KNa2BO3 (No. 59), Be_B defect
functional: HSE06 hybrid DFT
remark: further charges may be stable
transition level above valence band (0/-1): 1.44 eV
transition level below conduction band (0/-1): 3.23 eV